formula & case & method & remark & infrared intensity (per cell, field normal to the surface) [km/mol] \\
\hline
α-cristobalite SiO2(101) with 4.9 single silanols per nm² & band of the Si-O stretch of O bonded to Hf and Si (mixed with the Hf-O stretch of O bonded to Hf and Si; one mode per cell) at the reacting site after the step O-HfBr3* + H2S → O-HfBr2(SH)* + HBr (earlier: HfBr4 binds at O-H and loses Br as HBr), 1.6 nm² cell & HSE06-D3(BJ) & not checked against measurements; the product may have lower forms & 310 \\